First-principles data

- amorphous SiO2 film surface with an areal OH density of 4.1/nm², MoOCl4 adsorbed on a full inhibitor layer of (dimethylamino)trimethylsilane (bound by SiMe3(NMe2) + H* → SiC3H9* + C2H7N; 2.8 per nm²), less one molecule per cell,, 1.45 nm² supercell: transition-state theory on optB88-vdW//r2SCAN+rVV10 (remark: not checked against measurements; one patch of a glass that a learned potential made; the slab has a lower form; with estimated vibrations) molecular desorption activation energy from the local Arrhenius slope at 400 °C 0.67 eV, log10(k_des/s⁻¹) for molecular desorption at 250 °C 10.1, log10(k_des/s⁻¹) for molecular desorption at 400 °C 11.6, log10(k_des/s⁻¹) for molecular desorption at 550 °C 12.5
- amorphous TiO2 film surface with an areal OH density of 4.1/nm², MoO2Cl2 adsorbed on a full inhibitor layer of acetylacetone (enol) (bound by Hacac + OH* → C5H7O2* + H2O; 2.0 per nm²), less one molecule per cell,, 1.46 nm² supercell: transition-state theory on ωB97M-V//r2SCAN+rVV10 (remark: not checked against measurements; a better pose may have been missed; one patch of a glass that a learned potential made; with estimated vibrations) molecular desorption activation energy from the local Arrhenius slope at 400 °C 1.07 eV, log10(k_des/s⁻¹) for molecular desorption at 250 °C 6.8, log10(k_des/s⁻¹) for molecular desorption at 400 °C 9.1, log10(k_des/s⁻¹) for molecular desorption at 550 °C 10.6
- bare Cu(111) surface, (cyclopentadienyl)tris(dimethylamido)hafnium adsorbed on a full inhibitor layer of HCOOH (bound by HCOOH → CHO2* + ½ H2; 6.7 per nm²), less one molecule per cell,, 1.48 nm² supercell: transition-state theory on rev-vdW-DF2//r2SCAN+rVV10 (remark: not checked against measurements; the inhibitors move aside, over an unknown barrier; with estimated vibrations) molecular desorption activation energy from the local Arrhenius slope at 250 °C 0.85 eV, log10(k_des/s⁻¹) for molecular desorption at 150 °C 9.3, log10(k_des/s⁻¹) for molecular desorption at 250 °C 11.3, log10(k_des/s⁻¹) for molecular desorption at 350 °C 12.6
- amorphous HfO2 film surface with an areal OH density of 6.7/nm², HfCl4 adsorbed on a full inhibitor layer of benzenethiol (bound by PhSH + OH* → C6H5S* + H2O; 4.2 per nm²), less one molecule per cell,, 1.19 nm² supercell: transition-state theory on r2SCAN+rVV10 (remark: not checked against measurements; one patch of a glass that a learned potential made; with estimated vibrations) molecular desorption activation energy from the local Arrhenius slope at 250 °C 1.23 eV, log₁₀ of the Arrhenius prefactor for desorption of the intact molecule, in s⁻¹, at 250 °C 18.6, log10(k_des/s⁻¹) for molecular desorption at 150 °C 3.9, log10(k_des/s⁻¹) for molecular desorption at 250 °C 6.7, log10(k_des/s⁻¹) for molecular desorption at 350 °C 8.6